Simulation summary

atomic O on the Ru/Si-terminated CsCl-type RuSi(110) surface, the most weakly bound atom of an adsorbed layer of 9.6 O atoms/nm² (7 per cell), with the others left on the surface, most stable site by rev-vdW-DF2 (remark: the layer reconstructs the surface, and other reconstructions may be lower; metastable, as a structure with another adatom moved lies lower) -> maximum displacement of a substrate atom due to all O atoms in the supercell 1.36 angstrom, host-lattice strain energy per cell due to all O atoms 6.06 eV
zinc-blende InP, In monovacancy next to a P-on-In antisite defect, charge -1, Cs symmetry, local vibrational mode: the highest of 10 found about its light atoms, mainly a stretch of P-P by RPBE at r²SCAN's lattice (remark: further local modes may be missing) -> harmonic wavenumber for a supercell of 64 lattice sites with single-k-point sampling 410 1/cm
bimolecular gas-phase exchange Pt(CH<sub>3</sub>)<sub>2</sub>(CO)<sub>2</sub> + SiCl(CH<sub>3</sub>)<sub>3</sub> → Pt(CH<sub>3</sub>)Cl(CO)<sub>2</sub> + Si(CH<sub>3</sub>)<sub>4</sub> by r²SCAN-D4//ωB97X-D3(BJ) (remark: not checked against measurements) -> 298 K reaction enthalpy 11.8 kJ/mol
Al<sub>2</sub>O<sub>3</sub>/In<sub>0.5</sub>Ga<sub>0.5</sub>As(110) stack, Ga atom (bonded to 3 As at 2.40 to 2.42 Å; 2.6 Å from the defect's centre; 1.4 Å into the In0.5Ga0.5As from the interface) at an As dangling bond (backed by two Ga and one In) with added F (charge 0; 0.9 Å into the In0.5Ga0.5As from the interface) in a stack by PBEsol ΔSCF on HSE06 geometries (remark: atoms' shifts narrowly missed their lab check; one small model of the interface; the alloy is an ordered stand-in) -> Ga 2p CLS vs. the mean BE in the defect-free In<sub>0.5</sub>Ga<sub>0.5</sub>As interior 0.42 eV, Ga 2p initial-state shift with respect to the average binding energy in the interior of the In<sub>0.5</sub>Ga<sub>0.5</sub>As without the defect 0.39 eV, final-state contribution to the Ga 2p binding-energy shift relative to the mean line inside defect-free In<sub>0.5</sub>Ga<sub>0.5</sub>As 0.03 eV
decomposition of adsorbed HCOOH to adsorbed HCO and adsorbed OH on Mo(321) with 6.3 preadsorbed Br atoms per nm², 1.11 nm² cell by RPBE//rev-vdW-DF2 (remark: any barrier to entering the layer is left out) -> apparent activation barrier, referenced to the gas-phase reactant 0.78 eV
wurtzite ZnO (P63mc), P on O's site, net spin 0 μB at charge +7 and 1 μB at charge +6 by HSE (remark: it has rearranged away from the named sites; the same atoms are lower as another defect; an unsure charge correction; from an extrapolated curve; such values missed their lab check) -> relaxation energy in charge state +6, from the equilibrium geometry of charge state +7 1.20 eV
adsorption structure of CH<sub>4</sub> on bare, non-hydroxylated α-Al<sub>2</sub>O<sub>3</sub>(1-102), coverage 0.82 per nm², intact by r²SCAN+rVV10 -> adsorption energy E<sub>ads</sub> (negative = exothermic) -0.31 eV
amorphous In-Ga-Zn oxide (In:Ga:Zn = 2:3:1), O atom (bonded to 1 In and 2 Ga; 3.18 Å from the defect) at an O vacancy (charge 0; the missing O was bonded to 3 In; nearest metals In at 1.4 Å, In at 2.1 Å, In at 2.2 Å, Ga at 3.1 Å and Zn at 3.3 Å) by r²SCAN (remark: not checked against measurements; a learned potential made the glass; with the core hole its sign may differ) -> O 1s XPS binding energy shift (initial-state approximation) referenced to the mean of all O sites in the defect-free film 0.02 eV, defect-induced initial-state shift in the O 1s binding energy of the same atom 0.16 eV
zinc-blende AlAs (F-43m), O on As's site next to a vacancy of Al, in its lowest form at each charge by DD-r²SCAN (remark: not checked against measurements) -> E(-/2-) - E<sub>VBM</sub> 1.18 eV, pressure coefficient of ε(-1/-2) − E<sub>V</sub> -7 meV/GPa, pressure coefficient of the depth of the (-1/-2) charge transition level below the conduction band edge -11 meV/GPa
amorphous In-Ga-Zn oxide (In:Ga:Zn = 2:1:3), In atom (neighbours O at 2.09, 2.12, 2.17 and 2.19 Å; H at 1.80 Å; nearest metal In at 3.29 Å; 1.8 Å from the defect) at an O vacancy holding one H (charge -1; as H on metal; the missing O was bonded to 3 In and 1 Zn; nearest metals In at 2.0 Å, Zn at 2.4 Å, In at 2.4 Å, In at 2.5 Å and Zn at 2.9 Å) by r²SCAN (remark: not checked against measurements; a learned potential made the glass; metals trap two of the electrons, and in HSE06 such forms are almost never as stable as charge +1; includes a lasting rearrangement of the glass; without the cell's charged background, about 0.2 eV higher per unit of positive charge; with the core hole its sign may differ) -> In 1s XPS binding energy shift (initial-state approximation) referenced to the mean of all In sites in the defect-free film 0.54 eV, defect-induced initial-state shift in the In 1s binding energy of the same atom 0.30 eV
rutile GeO<sub>2</sub> (P4<sub>2</sub>/mnm), substitutional Zn on the Ge site, charge 0, spin 1, about Cs symmetry, nucleus: Ge with 6 O at 1.82 to 1.95 Å, 1.95 Å from the atom with the most spin by PBEsol on HSE06 geometries (remark: another electronic state than HSE06's; the isotropic part lacks core polarization) -> a<sub>iso</sub>(⁷³Ge) 6.17 MHz, ⁷³Ge anisotropic hf coupling A<sub>aniso</sub> (A∥ = A<sub>iso</sub> + 2A_aniso) -0.08 MHz
HCHO* dissociation to HCO* + H* on CH<sub>2</sub>CHCH<sub>2</sub>/Ru(0001) with 2.9 CH<sub>2</sub>CHCH<sub>2</sub> species/nm², 1.02 nm² cell by r²SCAN+rVV10//rev-vdW-DF2 (remark: the same calculation in rev-vdW-DF2 missed its lab check on clean surfaces' barriers; any barrier to entering the layer is left out) -> apparent activation barrier, referenced to the gas-phase reactant -1.60 eV
Si2H6 adsorbed on hydroxylated monoclinic HfO2(001), with 7.6 bridging OH per nm², coverage 0.95 per nm², intact by HSE06-D3//r²SCAN+rVV10 (remark: not checked against measurements) -> adsorption energy E<sub>ads</sub> (negative = exothermic) -0.62 eV
I adsorbed on clean Nb(110), coverage 6.5 nm⁻², reaction 1/2 I2(g) → I(surface), 0.92 nm² cell by rev-vdW-DF2//r²SCAN+rVV10 (remark: r2SCAN+rVV10 missed its lab check) -> cumulative average reaction energy up to this coverage, starting from zero -2.66 eV, average reaction energy from 4.3 per nm² to this coverage -2.22 eV
NiSi(010) (Pnma, b < a and b < c) with 3.5 S atoms per nm² adsorbed on the clean surface, reaction S(g) → S(surface), 1.13 nm² cell by RPBE//r²SCAN+rVV10 (remark: not checked against measurements; a rebuilt layer, which a real surface needn't reach; the starting surface has a lower form) -> cumulative average reaction energy up to this coverage, starting from zero -4.48 eV
BH2 adsorbed on Ir(211) precovered with 1.6 acac per nm², 1.82 nm² cell, acac: acetylacetonate by optB88-vdW//rev-vdW-DF2 (remark: the same calculation in rev-vdW-DF2 missed its lab check on clean surfaces; the layer rearranges into a lower form than its reference; an adsorbed state may be short-lived; the search may have missed a lower arrangement of the layer) -> formation energy ΔE<sub>f</sub> with respect to gaseous BH<sub>3</sub> and H<sub>2</sub> -2.15 eV
amorphous InGaZnO<sub>4</sub> surface with 6.9 OH groups per nm², band of the bend of OH bonded to Ga and In (mixed with the scissor of SiH2 bonded to two O; the 2nd highest in wavenumber of 5 such; one mode per cell) at the reacting site after the step O-SiH2(NEt2)* + H2O → O-SiH2(OH)* + HNEt2 (earlier: SiH2(NEt2)2 binds at O-H and loses NEt2 as HNEt2), 1.2 nm² cell by GGA-PBEsol (remark: not checked against measurements; one small patch, and a learned potential made the glass; the product may have lower forms; rough, from few k-points) -> infrared intensity per cell, sum of the two in-plane polarizations 520 km/mol
HfZrO4 (Pc), Sr on Hf's site next to interstitial H, polar orthorhombic phase, Hf and Zr in alternate (001) planes, charge 0, spin 1/2, about C1 symmetry, nucleus: O with 2 Hf at 2.04 to 2.14 Å and 1 Zr at 2.17 Å, 4.56 Å from the atom with the most spin by HSE (remark: this charge is never the stable one) -> isotropic hyperfine parameter a for ¹⁷O -2.92 MHz, ¹⁷O anisotropic HFCC A<sub>aniso</sub> (A∥ = A<sub>iso</sub> + 2A_aniso) -2.99 MHz, e²qQ/h for ¹⁷O 1.57 MHz, asymmetry parameter of the electric-field-gradient (EFG) tensor 0.55, site spin magnetisation (Voronoi-cell integration) 0.016 electrons, local p-channel spin population (PAW-sphere projection) 0.015 electrons
polar orthorhombic Hf<sub>0.5</sub>Zr<sub>0.5</sub>O<sub>2</sub> (space group Pca2_1) with 6.25% of the cations replaced by Sr and 6.25% by W, stress-free, one quasi-random Hf14Zr14Sr2W2O64 cell, lowest unconstrained path found for polarization reversal in 32 formula units by HSE06 on r²SCAN+rVV10 geometries -> computed band gap E<sub>g</sub> (at the transition state) 4.09 eV
rutile TiO<sub>2</sub> (P4<sub>2</sub>/mnm), substitutional W on the Ti site, net spin 0 μB at charge +2 and 1 μB at charge +1 by HSE (remark: depends on the cell's size; from an extrapolated curve; such values missed their lab check) -> relaxation energy in charge state +1, from the equilibrium geometry of charge state +2 0.96 eV, Huang–Rhys S of the final charge state +1 after a vertical transition at the geometry of charge state +2 31
cubic HfC (Fm-3m), substitutional Cr on the Hf site by optB86b-vdW on r²SCAN geometries (remark: not checked against measurements) -> Cr impurity formation energy, referenced to bulk Cr and bulk Hf 3.47 eV
gas-phase oxidative addition of CH<sub>3</sub>CH<sub>2</sub>I to the Ir amidinate Ir(Me-amd)(CO) to give Ir(Me-amd)(C<sub>2</sub>H<sub>5</sub>)I(CO), Me-amd: N,N'-dimethylacetamidinate by ωB97X-D3(BJ) -> Ir Hirshfeld charge (first reactant) 0.06 e, length of the reacting C–I bond in the second reactant 2.13 angstrom, Mayer bond order of the reacting C-I bond in the second reactant 1.03, second reactant's Hirshfeld charge on the reaction-site carbon atom -0.08 e
reaction Al(EtCp)Cl2* → Al(EtCp)Cl* + Cl* on Al/Ru-terminated RuAl(110) by RPBE//rev-vdW-DF2 -> apparent activation barrier, referenced to the gas-phase reactant -0.68 eV
amorphous oxide of In and Zn in the atomic ratio 2:1, 20 O atoms (those within 4 Å of the defect) at an O vacancy with one H 4.4 Å away (charge -1; as H on metal; the missing O was bonded to 2 In and 2 Zn; the metals nearest to the vacant site are In at 1.8 Å, In at 2.0 Å, Zn at 2.2 Å, Zn at 3.2 Å and In at 3.5 Å) by r²SCAN (remark: not checked against measurements; a learned potential made the glass; the structure isn't a minimum in HSE06; it may ionize in a larger cell; metals trap two of the electrons, and in HSE06 such forms are almost never as stable as charge +1; without the cell's charged background, about 0.2 eV higher per unit of positive charge) -> mean O 1s binding energy shift in the initial-state approximation, relative to the same atoms without the defect -0.05 eV
Tm-doped tetragonal (P42/nmc) Hf<sub>0.5</sub>Zr<sub>0.5</sub>O<sub>2</sub> with Tm on 12.5% of cation sites and compensating vacancies on 3.12% of O sites, stress-free, one quasi-random Hf14Zr14Tm4O62 cell by r²SCAN+rVV10 -> CN_eff(O) 3.5, mean bond distance of O to its bonded neighbours 2.166 angstrom
amorphous oxide of In and Zn in the atomic ratio 1:5, O atom (neighbours Zn at 1.94 Å (which has 4 O), Zn at 1.99 Å (4 O), Zn at 2.10 Å (5 O), In at 2.15 Å (6 O); 3.1 Å from the defect) at an O vacancy (charge +2; the missing O was bonded to 4 Zn; nearest metals Zn at 2.2 Å, Zn at 2.2 Å, Zn at 2.3 Å, Zn at 2.6 Å and In at 2.9 Å) by LAK ΔSCF on r²SCAN geometries (remark: not checked against measurements; a learned potential made the glass; without the cell's charged background, about 0.2 eV higher per unit of positive charge) -> O 1s core-level binding energy shift relative to the O average in the defect-free film -0.15 eV
initially bare CoSi2(111), ending in a Si-Co-Si trilayer, after adsorbing 0.9 Br per nm², reaction 1/2 Br2(g) → Br(surface), 1.10 nm² cell by r²SCAN+rVV10 (remark: not checked against measurements) -> cumulative average reaction energy up to this coverage, starting from zero -1.89 eV
cubic Zn<sub>4</sub>SeS<sub>3</sub> (P-43m), substitutional Re on the Zn site, an ordered alloy by r²SCAN with HSE06 band edges -> lowest stable charge state -1 e
Si3Ge (P-4m2) with Sb on 1.56% of the Ge sites (1.9×10²⁰ cm⁻³), ordered alloy, periodic array of neutral dopants, at the undoped r2SCAN lattice, no spin-orbit coupling by r²SCAN (remark: not checked against measurements) -> number of free electrons per dopant atom 1
beta-Si<sub>3</sub>N<sub>4</sub>, substitutional Hg on the Si site, charge +1, spin 3/2, about C1 symmetry, nucleus: Si with 4 N at 1.71 to 1.74 Å, 3.66 Å from the atom with the most spin by r²SCAN on HSE06 geometries (remark: the ground state is unsure; the isotropic part lacks core polarization) -> ²⁹Si isotropic hyperfine coupling constant 7.91 MHz, axial component b of the ²⁹Si hyperfine tensor (A∥ = a + 2b) 0.12 MHz
the first transition state in the aqueous oxidation of the Al-P bond of AlCl2(H2O)-PH2 (a cluster model of AlP) by H2O2, 3 further explicit waters, etchant at 1 mol/L, multistep oxidation; at this point: 3 H transfers by ωB97M-V/SMD//B3LYP-D4 -> Wiberg bond order between the central Al and the leaving P 0.61, charge of the central Al in Knizia's intrinsic atomic orbital scheme 1.05 e, IAO charge on the leaving P -0.05 e
vacant O site near the interface of SiO<sub>2</sub> on both polar faces of GaN, 1.1 Å into the amorphous SiO2 from interface 2, the N face, (000-1), of GaN against SiO2, total charge 0, reaction: Si-Si + H2O → Si-OH + H-Si by HISS (remark: one path at one site in one model; the bonds that change differ from those named; not checked against measurements) -> energy of the initial state with respect to the neutral site plus free H<sub>2</sub>O -0.23 eV, E<sub>TS</sub> relative to neutral site + H<sub>2</sub>O(g) 2.04 eV, E<sub>FS</sub> − E(site⁰) − E(H<sub>2</sub>O, gas) 0.03 eV